Simulation summary

GaP, Va_P defect, charge -2, spin 1/2, about C2 symmetry, nucleus: P with 4 Ga at 2.36 to 2.39 Å, 6.39 Å from the atom with the most spin, mean of 2 alike / DFT-HSE06 (remark: this charge is never the stable one; the isotropic part lacks core polarization) / isotropic component of the phosphorus-31 hyperfine tensor 66.3 MHz / anisotropic part of the ³¹P hyperfine tensor, (A∥ − a_iso)/2 2.94 MHz
quartz (SiO₂) [P3₂21, #154], P_Si-P_Si associate, charge +1, spin 1/2, about C1 symmetry, nucleus: P with 4 O at 1.56 to 1.93 Å, part of the defect and with the most spin / r²SCAN on HSE06 geometries (remark: this charge is never the stable one; the isotropic part lacks core polarization) / isotropic component of the phosphorus-31 hyperfine tensor 3644 MHz / anisotropic part of the ³¹P hyperfine tensor, (A∥ − a_iso)/2 153 MHz
InP, Va_P defect, charge 0, spin 1/2, about D2d symmetry, nucleus: P with 4 In at 2.56 to 2.65 Å, 2.65 Å from the atom with the most spin, mean of 4 alike / DFT-HSE06 (remark: this charge is never the stable one; a mean over unlike nuclei or directions; the isotropic part lacks core polarization) / isotropic component of the phosphorus-31 hyperfine tensor -12.0 MHz / anisotropic part of the ³¹P hyperfine tensor, (A∥ − a_iso)/2 -1.96 MHz
β-Si₃N₄, P_N defect, charge +1, spin 1/2, on the N site with 3 Si at a mean 1.73 Å, about C3h symmetry, nucleus: P with 3 Si at 2.12 to 2.13 Å, part of the defect and with the most spin / DFT-HSE06 (remark: this charge is never the stable one; the isotropic part lacks core polarization) / isotropic component of the phosphorus-31 hyperfine tensor 258 MHz / anisotropic part of the ³¹P hyperfine tensor, (A∥ − a_iso)/2 264 MHz